| formula | theory | remark | penetration barrier through the sheet from the most stable site [eV] |
|---|---|---|---|
| Ti adatom on freestanding pristine 1H-WSe₂ monolayer, biaxially stretched by 2% | r2SCAN+rVV10 | not checked against measurements; assumes that the spin changes freely; at its deepest site the atom has taken the place of one W, which it pushed off | 1.73 |
| one Nb atom on a free-standing octahedral (1T) TiS₂ monolayer missing one S atom from its upper face | rev-vdW-DF2 on r2SCAN+rVV10 geometries | not checked against measurements; assumes that the spin changes freely; a lower state that displaces an atom of the sheet isn't counted; a site away from the opening is lower | 1.52 |
| one Mo atom on free-standing monolayer 1T-SnS2 with one S vacancy in the upper face | HSE06+rVV10 on r2SCAN+rVV10 geometries | not checked against measurements | 1.89 |
| single Sn atom on unsupported 1H-phase WSe₂ monolayer with a W vacancy and three of the Se atoms bonded to it also missing, cut from the upper face | rev-vdW-DF2 on r2SCAN+rVV10 geometries | not checked against measurements; assumes that the spin changes freely; leaving the opening costs more | 0.73 |